Simulation summary

- all-amorphous Al2O3-on-SiO2 stack, O atom (bonded to 3 Al at 1.75 to 1.88 Å; 4.2 Å from the defect's centre; 5.3 Å into the amorphous Al2O3 from the interface) at interstitial H (charge +1; 5.1 Å into the amorphous Al2O3 from the interface) in a stack: PBEsol ΔSCF on HSE06 geometries (remark: atoms' shifts narrowly missed their lab check; one small model of the interface; includes a wider rearrangement of the stack) O 1s core-level shift relative to the same atom in the defect-free structure 0.38 eV, initial-state component of the O 1s CLS vs. the same atom in the defect-free cell 0.36 eV, final-state contribution to the O 1s core-level shift relative to the same atom without the defect 0.02 eV
- monoclinic HfO2(-111) hydroxylated to 2.3 bridged and 2.3 terminal OH groups/nm², O atom (in C6H15O3Si; bonded to C and Si, and to Hf of the surface; one of 2 alike) of the adsorbed product of the step O-H* + Si(OEt)4 → O-Si(OEt)3* + EtOH, areal coverage of 0.76 per square nanometer: r2SCAN ΔSCF on r2SCAN+rVV10 geometries (remark: not checked against measurements; the product may have lower forms) O 1s XPS chemical shift with respect to gaseous tetraethyl orthosilicate (O bonded to C and Si) -0.35 eV, initial-state part of the O 1s shift (relative to O bonded to C and Si in gaseous Si(OEt)4) 1.11 eV, final-state (screening) part of the O 1s shift (relative to O bonded to C and Si in gaseous Si(OEt)4) -1.46 eV
- reduced-density amorphous InGaZnO4 (ρ = 5.53 g cm⁻³), O atom (neighbours In at 2.03 Å (which has 5 O), In at 2.09 Å (6 O), In at 2.16 Å (4 O); 3.35 Å from the defect) at an O vacancy (charge 0; the missing O was bonded to 3 In and 1 Ga; nearest metals In at 1.7 Å, Ga at 1.8 Å, In at 2.4 Å, In at 2.6 Å and Zn at 3.3 Å): HSE06 ΔSCF on r2SCAN geometries (remark: not checked against measurements; a learned potential made the glass) EB(O 1s) − ⟨EB(O 1s, defect-free film)⟩ -1.09 eV
- amorphous In-Ga-Zn oxide (In:Ga:Zn = 1:1:4), O atom (of a hydroxyl; neighbours Zn at 1.98 Å (which has 4 O), In at 2.06 Å (5 O); H at 0.985 Å; 0.99 Å from the defect) at interstitial H (charge +1; as a hydroxyl; nearest metals Zn at 2.3 Å, Ga at 2.5 Å, Zn at 2.5 Å, In at 2.6 Å and Zn at 2.9 Å): LAK ΔSCF on r2SCAN geometries (remark: a learned potential made the glass; includes a lasting rearrangement of the glass; without the cell's charged background, about 0.2 eV higher per unit of positive charge) EB(O 1s) − ⟨EB(O 1s, defect-free film)⟩ 1.15 eV
- amorphous phase of In-Ga-Zn-O with 3:1:1 cation stoichiometry, O atom (neighbours Zn at 1.89 Å (which has 3 O), Zn at 1.97 Å (4 O), Zn at 2.04 Å (4 O), Zn at 2.12 Å (4 O); 3.14 Å from the defect) at an O vacancy (charge +2; the missing O was bonded to 1 In and 3 Zn; nearest metals Zn at 2.2 Å, Zn at 2.6 Å, In at 2.7 Å, Zn at 2.7 Å and Zn at 3.3 Å): LAK ΔSCF on r2SCAN geometries (remark: not checked against measurements; a learned potential made the glass; without the cell's charged background, about 0.2 eV higher per unit of positive charge) EB(O 1s) − ⟨EB(O 1s, defect-free film)⟩ 0.76 eV
- amorphous phase of In-Ga-Zn-O with 4:2:3 cation stoichiometry, O atom (neighbours Ga at 1.82 Å (which has 4 O), Zn at 2.06 Å (4 O), Zn at 2.06 Å (4 O), In at 2.33 Å (5 O); 3.4 Å from the defect) at an O vacancy holding one H (charge +1; as H on metal; the missing O was bonded to 3 In; nearest metals In at 2.0 Å, In at 2.5 Å, Zn at 2.8 Å, In at 2.9 Å and In at 3.3 Å): r2SCAN ΔSCF (remark: not checked against measurements; a learned potential made the glass; without the cell's charged background, about 0.2 eV higher per unit of positive charge) EB(O 1s) − ⟨EB(O 1s, defect-free film)⟩ 0.71 eV
- amorphous In-Ga-Zn oxide (In:Ga:Zn = 2:1:1), O atom (neighbours Ga at 1.87 Å (which has 5 O), In at 2.09 Å (4 O), In at 2.19 Å (5 O); 1.52 Å from the defect) at an O vacancy (charge +2; the missing O was bonded to 2 In, 1 Ga and 1 Zn; nearest metals In at 2.1 Å, Zn at 2.4 Å, Ga at 2.4 Å, In at 2.7 Å and In at 3.5 Å): LAK ΔSCF on r2SCAN geometries (remark: not checked against measurements; a learned potential made the glass; the structure isn't a minimum in HSE06; without the cell's charged background, about 0.2 eV higher per unit of positive charge) EB(O 1s) − ⟨EB(O 1s, defect-free film)⟩ 0.67 eV
- tetragonal tin monoxide, oxygen-site nitrogen, charge -1, atom: O with 4 Sn at 2.17 to 2.28 Å and 1 N at 2.77 Å, 2.8 Å from the defect: HSE06 ΔSCF on r2SCAN geometries (remark: such values missed their lab check) O 1s core-level shift relative to the perfect crystal -0.31 eV
- hafnon (hafnium silicate), hafnium-site antimony, charge +1, atom: O with 1 Si at 1.66 Å, 1 Sb at 2.05 Å and 1 Hf at 2.31 Å, 2.0 Å from the defect: r2SCAN ΔSCF (remark: such values missed their lab check) O 1s core-level shift relative to the perfect crystal 0.82 eV, O 1s initial-state CLS vs. defect-free bulk 1.06 eV, final-state term of the O 1s CLS (referenced to the defect-free bulk) -0.24 eV
- dehydrated amorphous SiO2 surface exposing strained silicon atoms and bearing 1.4 free OH groups per square nanometer, O atom (in CO2; bonded to C; accepting an H bond from O) of reacted CO2 (inserted into a surface Si-O bond), areal coverage of 0.69 per square nanometer: PBEsol ΔSCF on r2SCAN+rVV10 geometries (remark: not checked against measurements; one small patch, and a learned potential made the glass; the surface is metastable, as it has a lower form; other products may be lower) O 1s binding energy minus that of O bonded to C in gaseous CO2 -3.37 eV
- amorphous In-Ga-Zn oxide (In:Ga:Zn = 2:1:2), O atom (neighbours Ga at 1.80 Å (which has 4 O), In at 2.11 Å (5 O), In at 2.17 Å (5 O); 1.6 Å from the defect) at an O vacancy (charge +2; the missing O was bonded to 2 In, 1 Ga and 1 Zn; nearest metals Zn at 2.0 Å, Ga at 2.4 Å, In at 2.4 Å, In at 2.4 Å and Zn at 3.2 Å): HSE06 ΔSCF on r2SCAN geometries (remark: not checked against measurements; a learned potential made the glass; includes a lasting rearrangement of the glass; without the cell's charged background, about 0.2 eV higher per unit of positive charge) EB(O 1s) − ⟨EB(O 1s, defect-free film)⟩ 0.86 eV
- amorphous InZnO_x (In/Zn = 5/1), random atom, non-defective: r2SCAN ΔSCF (remark: not checked against measurements; a learned potential made the glass) O 1s chemical shift with respect to the average O 1s binding energy in the defect-free film, highest of 16 sites 0.53 eV, 1σ of the O 1s CLS (N = 16 sites) 0.36 eV, mean O 1s core-level binding-energy shift over the 6 sites bonded to 3 In (relative to the O mean in the defect-free film) -0.13 eV, O 1s core-level binding energy shift relative to the O average in the defect-free film, averaged over the 4 sites bonded to 3 In and 1 Zn 0.07 eV, mean O 1s core-level binding-energy shift over the 5 sites bonded to 4 In (relative to the O mean in the defect-free film) 0.36 eV, mean Zn 2p core-level binding-energy shift over 4 sites (relative to the Zn mean in the defect-free film) 0.01 eV